Computed values

cubic HfSeTe(100) surface (F4̄3m, cubic), d_slab = 9.7 Å
functional: HSE06 hybrid DFT
E_vac − E_CBM: 4.87 eV

BiTaO4 (Cm), (010) surface, 7.9 Å film
functional: DFT-LDA
E_vac − E_CBM: 3.75 eV

monoclinic Nb₂Sn₃S₇Se₃ (Cm, monoclinic), 2D form, 2-layer slab
functional: SG4
E_vac − E_CBM: 5.39 eV

trigonal BaSbAsO₆(112̄0) surface (P312, trigonal), d_slab = 7.7 Å
functional: HSE06 hybrid DFT
E_vac − E_CBM: 3.73 eV

orthorhombic PbSn₂Te₃(100) surface (Immm, orthorhombic), d_slab = 4.5 Å
functional: r2SCAN meta-GGA
E_vac − E_CBM: 3.63 eV

monoclinic CsVSe₂(001) surface (C2/c, monoclinic), d_slab = 5.3 Å
functional: HSE06 hybrid DFT
E_vac − E_CBM: 3.49 eV

monoclinic SnCl₂ (C2/m, monoclinic), 2D form, 1 monolayer
functional: TASK
E_vac − E_CBM: 3.03 eV

La2NBi (P4/nmm), (100) surface, 9.5 Å film
functional: r²SCAN+SOC
E_vac − E_CBM: 2.28 eV

orthorhombic LaO₂(100) surface (Immm, orthorhombic), d_slab = 11.1 Å
functional: r2SCAN meta-GGA
E_vac − E_CBM: 1.92 eV

InMnI₃, slab model of the (110) surface, thickness ≈ 8 Å, indices referred to the ordered cell, Cl substituted for the outermost I
functional: DFT (PBEsol)
E_vac − E_CBM: 4.35 eV

hexagonal CaHgO₂(112̄0) surface (P6₃/mmc, hexagonal), d_slab = 5.3 Å
functional: DFT (PBEsol)
E_vac − E_CBM: 2.37 eV

monoclinic PbGe₂F₆(010) surface (C2/m, monoclinic), d_slab = 6.9 Å
functional: r2SCAN meta-GGA
remark: doubtful: the cells may differ in a second way, such as a distortion that only some of them made, so their differences needn't come from the stated change
E_vac − E_CBM: 2.26 eV

monoclinic Hf₂ZrS₄Se₂ (C2, monoclinic), 2D form, 1 monolayer
functional: rVV10
E_vac − E_CBM: 5.22 eV

Ga3Al2N2P3 (I-4m2), (100) surface, 5.4 Å film
functional: DFT (PBEsol)
E_vac − E_CBM: 4.83 eV

antifluorite Mg₂Ge(110) surface, d_slab = 11.2 Å
functional: DFT (PBEsol)
E_vac − E_CBM: 3.84 eV

Ca2CdSb2 (Cmc21), (010) surface, 8.6 Å film
functional: DFT-LDA
E_vac − E_CBM: 2.96 eV